Computed values

* GaZn$_{7}$Ca$_{2}$ (P$\bar{4}$m2), $\mathrm{Ga_{i}}^{0}$, supercell size: 30 atoms, reference: pure elements: r2SCAN+D3(BJ)-ATM (remark: doubtful: it includes the strain energy of another functional's geometry) defect formation enthalpy ΔH$_{f}$ 1.3 eV
* Y$_{8}$Ge$_{3}$PS$_{4}$ (R$\bar{3}$m), $\mathrm{V_{S}}^{0}$ (site 1 of 2), supercell size: 32 atoms, reference: pure elements: DFT-r2SCAN defect formation enthalpy ΔH$_{f}$ 5.2 eV
* Ru2RhPt (P4mm), neutral Ru vacancy (next to 4 Rh and 8 Ru), 32-atom cell, from the pure elements: DFT-r2SCAN defect formation enthalpy ΔH$_{f}$ 2.6 eV
* TiWMoAl9 (Fmm2), point defect Vac_Al (q = 0) (next to 8 Al, 2 Mo and 2 Ti), 36 atoms per supercell, pure elements as reference: PET-MAD-S 1.6 (machine-learned potential) defect formation enthalpy ΔH$_{f}$ 1.9 eV
* Ga$_{4}$Pt$_{3}$RhCa$_{2}$ (P$\bar{4}$m2), $\mathrm{C_{i}}^{0}$, supercell size: 30 atoms, reference: pure elements: GAM (remark: doubtful: it includes the strain energy of another functional's geometry) defect formation enthalpy ΔH$_{f}$ 3.5 eV
* HfAsO$_{4}$F (C2/m), $\mathrm{V_{F}}^{0}$, supercell size: 28 atoms, reference: pure elements: r2SCAN+D3(BJ) (remark: doubtful: it includes the strain energy of another functional's geometry) defect formation enthalpy ΔH$_{f}$ 5.3 eV
* ZnSiN2 (R3m), neutral Si interstitial, 28-atom cell, from the pure elements: PBEsol+D3(BJ) (remark: doubtful: it includes the strain energy of another functional's geometry) defect formation enthalpy ΔH$_{f}$ 3.0 eV
* Bi$_{2}$Ni$_{3}$Se$_{2}$ (I2$_{1}$3), $\mathrm{V_{Ni}}^{0}$, supercell size: 28 atoms, reference: pure elements: DFT-PBEsol defect formation enthalpy ΔH$_{f}$ 0.4 eV